the CsCl-type IrAl(110) / 4 atomic planes of bcc Ta(110) / CsCl-type IrAl(110) junction, listed from the bottom up, matched at 4:6:4 surface cells, strained by up to 3.1%, each crystal's close-packed rows turned from the last one's by 16° then 16° by PBEsol + Landauer transport (remark: the same calculation in r2SCAN missed its lab check on sharp joins of pure metals; an idealized interface) => RA 10.6 fΩ m², average electron reflection coefficient 78.3 %, specific Landauer conductance (per unit area) 0.07386 ×10¹⁵ S/m²
indium zinc oxide (amorphous, 1 In per 2 Zn), O atom (bonded to 3 In and 1 Zn; 2.80 Å from the defect) at an O vacancy holding two H (charge 0; as two H on metals; the missing O was bonded to 4 In; nearest metals In at 2.3 Å, In at 2.6 Å, In at 2.6 Å, In at 2.8 Å and Zn at 3.0 Å) by HSE06 on r²SCAN geometries (remark: such values missed their lab check; a learned potential made the glass) => ¹⁷O quadrupolar coupling constant C_Q 2.49 MHz
pair of neutral B and Kr atoms in vacuum, lowest electronic state found, relative to the separate atoms by scalar-relativistic LDA (remark: not checked against measurements) => E_int at R = 0.4 Å 783.3 eV, E_int at R = 0.45 Å 568.3 eV, E_int at R = 0.5 Å 421.5 eV, E_int at R = 0.6 Å 247.7 eV, E_int at R = 0.7 Å 156.6 eV, E_int at R = 0.8 Å 102.0 eV
a free-standing (101) film of 5 cation layers cut from tetragonal (P42/nmc) ZrO2, indexed on a 3.6 × 3.6 × 5.2 Å cell, with 4 HF taken up on each face per 45 Å² cell by r²SCAN+rVV10 (remark: not checked against measurements) => cation layer 1–2 spacing change vs. bulk (layer 1 at surface, avg. of both sides) 0.4 %, cation layer 2–3 spacing change vs. bulk (layer 1 at surface, avg. of both sides) 0.4 %
HfAl2O5 (amorphous), reaction Hf-O + H2O → Hf-OH + H-O of one molecule with one Hf-O bond, at one 2.08 Å bond picked as typical, with the attacked Hf bonded to 7 O, and the leaving O to 1 Al and 3 Hf at angles of 100°, 100° and 115° to the bond by rev-vdW-DF2 on r²SCAN+rVV10 geometries (remark: the same calculation in r2SCAN+rVV10 missed its lab check on reaction energies; a learned potential made the glass; other bonds change too; the search is unsure in glasses with a metal; the molecule falls apart with no barrier; the attacked bond doesn't fully break) => reaction energy relative to the gas-phase molecule and the pristine glass (negative = exothermic) 0.07 eV
transition state in the aqueous cleavage of the Si-O bond of Si(CH3)3-OCH2CH3 by water, 3 further explicit waters, in pure water, direct path with no adduct; at this point: Si-O forms, Si-O breaks and 4 H transfers by ωB97M-V/SMD//B3LYP-D4 => Si(central)–O(leaving) Wiberg index 0.31, IAO charge on the central Si atom 1.49 e, q_IAO(leaving O) -0.57 e, WBI of the forming Si–O bond 0.37
amorphous multicomponent oxide with In, Ga and Zn cations in a mole ratio of 5:1:6, Zn atom (bonded to 5 O; 3.89 Å from the defect) at an O vacancy holding one H (charge -1; as H on metal; the missing O was bonded to 4 In; nearest metals In at 1.7 Å, In at 2.2 Å, In at 2.3 Å, In at 2.6 Å and In at 3.7 Å) by HSE06 on r²SCAN geometries (remark: such values missed their lab check; a learned potential made the glass; it may ionize in a larger cell; metals trap two of the electrons, and in HSE06 such forms are almost never as stable as charge +1) => ⁶⁷Zn quadrupolar coupling constant C_Q -8.4 MHz
phosphorus-doped oxide (PSG) with 1 P per 8 Si (Si32P4O74 cell), one HF molecule, at one cell's bottleneck, in a ring of 6 Si, 2 P and 8 O atoms, centred 2.18 Å from the nearest atom of the undisturbed glass, closest contact H to O 1.66 Å, at the transition state by r²SCAN+rVV10 (remark: the glass is a bond-switching model) => guest harm. vib. freq. (highest, glass fixed) 3570 cm^-1, guest harm. vib. freq. (2nd highest, glass fixed) 870 cm^-1, harmonic wavenumber ν̃ of the 3rd highest guest mode in a rigid glass matrix 540 cm^-1, 4th highest harmonic frequency of the guest (host atoms fixed) 230 cm^-1, 5th highest harmonic frequency of the guest (host atoms fixed) 180 cm^-1
scission of the Si-N bond of Si(NH2)2(OH)-NHSiH3 (a Si3N4 model cluster) by NH2O⁻ in aqueous solution, 3 further explicit waters, etchant at 1 mol/L, associative path by ωB97M-V/C-PCM//B3LYP-D4 (remark: this method missed its lab check; the change with temperature is unreliable; ωB97M-V's Si-N barriers are far below those from measured etch rates) => log10(k_Eyring/s⁻¹) per bond at 80 °C with 1 mol/L etchant 3.0
H-decorated O vacancy near the interface of amorphous Al2O3 on amorphous InGaZn4O7, 0.2 Å into the amorphous InGaZn4O7 from interface 2 by HSE (remark: one site in one model; the passivant doesn't stay bonded at the defect) => total spin magnetization in charge state +3 0.00 μB, nearest-neighbor distance of the H atom, to O, charge state +3 0.964 Å, intrinsic atomic orbital (IAO) partial charge of H in charge state +3 0.40 e
gas-phase reaction between SiH2Cl2 and SiF2 yielding the insertion product SiH2ClSiClF2 by PW6B95-D3(BJ)//ωB97X-D3(BJ) => ΔHr(T = 298 K) -126.8 kJ/mol
aqueous Ge–H oxidation of Ge, modeled by the cluster GeH(GeH3)2-H, with HO2⁻ as the oxidizing agent, 3 further explicit waters, etchant at 1 mol/L, one-step oxidation by ωB97M-V/C-PCM//B3LYP-D4 (remark: this method missed its lab check; B3LYP-D4 and ωB97M-V disagree, so the saddle may be misplaced; probably too high, as this functional overestimates saddles with a long O-O bond; ωB97M-V's barriers for Ge and SiGe are far above those from measured etch rates) => effective activation Gibbs energy at 25 °C (maximum rise above the lowest preceding minimum, reactants included) 142.2 kJ/mol, log10(k_Eyring/s⁻¹) per bond at 25 °C with 1 mol/L etchant -12.1
Ga–O bond cleavage in Ga(OH)2(H2O)-OGa(OH)2(H2O) (a cluster model of Ga2O3) by HF2⁻ in aqueous solution, 3 further explicit waters, etchant at 1 mol/L, a path on which the metal first binds the new group by PBE0-D3(BJ)/SMD//B3LYP-D4 (remark: this method missed its lab check; the change with temperature is unreliable; rough, as its top isn't a saddle; the metal has fewer neighbors than in many solids, so may react far more easily than its film; the metal may hold too few waters; ωB97M-V's barriers on metals are below measured ones; forms with a further bridge, which can be much lower, were left out) => log10(k_Eyring/s⁻¹) per bond at 80 °C with 1 mol/L etchant 9.6
NF3 adsorbed at the bare (-111) face of monoclinic HfO2, coverage 0.76 per nm², intact by r²SCAN+rVV10 (remark: at best metastable, as a reacted form is lower in r2SCAN+rVV10) => deformation energy of the surface 0.01 eV, distortion energy of the adsorbate, E_dist,ads 0.02 eV, adsorbate-surface interaction energy relative to the deformed fragments -0.54 eV, nonlocal vdW term of the adsorption energy -0.21 eV, change in zero-point energy upon adsorption 0.04 eV, highest harmonic ν̃ of the adsorbate 1078 cm^-1
GaN with 25% cation-site Gd doping in the layered-hexagonal (h-BN-type) phase, layers held planar, stress-free, one quasi-random Ga36Gd12N48 cell by r²SCAN (remark: not checked against measurements) => cell parameter a 3.485 Å, unit-cell dimension along the c axis 4.899 Å
a free-standing (201) film of 7 cation layers cut from antipolar orthorhombic (Pbca) Hf0.5Zr0.5O2, indexed on a 10.0 × 5.2 × 5.1 Å cell, Hf and Zr in alternate planes, bare by one-shot HSE06 on r²SCAN+rVV10 orbitals and geometries (remark: this method missed its lab check; the k-mesh can miss a band edge) => ionization energy from the bulk VBM at the surface with the higher vacuum level 7.21 eV, ionisation energy from the bulk band edge (face with the lower vacuum level) 7.16 eV
ZrO2:Yb (12.5 cat%) in the monoclinic P21/c phase with compensating V_O on 3.12% of sites, stress-free, one quasi-random Zr28Yb4O62 cell by r²SCAN+rVV10 (remark: not checked against measurements) => B_VRH 165 GPa, shear modulus G (VRH) 87 GPa
gaseous Cr(OH)⁻, anion of: hydroxochromium by ωB97M-V//ωB97X-D3(BJ) => ground-state 2S + 1 value 5
gaseous CClI3, name: chlorotriiodomethane by ωB97X-D3(BJ) => energy of zero-point vibrations 0.198 eV, lowest vibrational frequency in the harmonic approximation 102 cm^-1, highest harmonic frequency ω_max 784 cm^-1
Hf0.5Zr0.5O2:La (12.5 cat%) in the monoclinic P21/c phase with compensating V_O on 3.12% of sites, stress-free, one quasi-random Hf14Zr14La4O62 cell by GGA-PBEsol (remark: not checked against measurements) => mean optical dielectric constant 5.04
amorphous In-Ga-Zn oxide (In:Ga:Zn = 1:1:2), O atom (neighbours Zn at 1.98 Å (which has 3 O), In at 2.08 Å (6 O), In at 2.16 Å (6 O); 3.37 Å from the defect) at an O vacancy (charge 0; the missing O was bonded to 1 In and 2 Zn; nearest metals In at 1.8 Å, Zn at 1.8 Å, Zn at 2.2 Å, Zn at 2.8 Å and In at 3.4 Å), 1 eV broadening, energy scale calibrated to ZnO's measured peak by r²SCAN with half a core hole (remark: such values missed their lab check; a learned potential made the glass) => onset energy of the oxygen K-edge NEXAFS spectrum at the 0.25 Mb level 530.56 eV, O K-edge absorption centroid position in the 528–548 eV window 538.20 eV, position of the 1st of 4 absorption peaks at the O K edge 532.9 eV, hν at the 2nd of 4 O K-edge absorption maxima 537.0 eV, photon energy at the 3rd of 4 O K-edge absorption maxima 539.5 eV, O K-edge XANES peak energy (peak 4 of 4) 543.8 eV
amorphous InGaZnO4, O atom (bonded to 1 In, 1 Ga and 2 Zn; 2.65 Å from the defect) at an O vacancy (charge 0; the missing O was bonded to 1 In, 1 Ga and 2 Zn; nearest metals In at 1.7 Å, Ga at 1.7 Å, Zn at 2.4 Å, Zn at 2.8 Å and In at 3.6 Å) by LAK on r²SCAN geometries (remark: such values missed their lab check; a learned potential made the glass; the sign means little, as η is near 1) => ¹⁷O quadrupolar coupling constant C_Q -2.76 MHz
bare Ru(0001) surface versus a methylated amorphous SiO2 surface used to model SiOCH, with 2.8 Si-CH3 and 1.4 OH per nm², initial uptake of RuO4 after the inhibitor bis(dimethylamino)dimethylsilane (100 Pa; a full layer wherever it stays), precursor at 10 Pa by transition-state theory on rev-vdW-DF2//r²SCAN+rVV10 (no better than guessing on published processes) (remark: this method missed its lab check on sticking probabilities; first steps on ideal surfaces, not a film's selectivity; one patch of a glass that a learned potential made; the limits are for a further step that takes 1 s or no time; the slab may have a lower form; this approach missed its lab check on selectivity; uptake on Ru(0001) is rough; uptake on SiOCH may be too low) => lower limit of log_10[R_uptake(Ru(0001))/R_uptake(SiOCH)] at 150 °C 1.1, lower limit of log_10[R_uptake(Ru(0001))/R_uptake(SiOCH)] at 250 °C 1.5, lower limit of log_10[R_uptake(Ru(0001))/R_uptake(SiOCH)] at 350 °C 1.7, upper bound on log10 of the uptake-rate ratio, Ru(0001) to SiOCH, at 150 °C 4.3, upper bound on log10 of the uptake-rate ratio, Ru(0001) to SiOCH, at 250 °C 6.7, upper bound on log10 of the uptake-rate ratio, Ru(0001) to SiOCH, at 350 °C 8.3
gas-phase reaction e + BiCl → Bi⁺ + Cl + 2e by CCSD(T)//ωB97X-D3(BJ) (remark: not checked against measurements; an atom's spin-orbit lowering may be too small) => 0 K thermochemical threshold energy 10.24 eV